Calculated properties

compound & space group & functional & result \\
\hline
AlGeSe & R-3m & HSE06 & calculated E$_{g}$ (direct) 1.41 eV; calculated E$_{gap}$ with SO coupling 1.20 eV \\
Cu3ZrO5 & P21/c & r2SCAN & calculated E$_{g}$ (direct) 1.02 eV \\
SrFe$_{4}$O$_{7}$ & P$\bar{3}$1c & r2SCANh & calculated E$_{g}$ (direct) 2.83 eV; theoretical density 4.60 g/cc; decomposition energy (negative if stable) 11 meV atom⁻¹ \\
Ba3HfSe5 & P4/ncc & r2SCAN & calculated E$_{g}$ (direct) 1.82 eV \\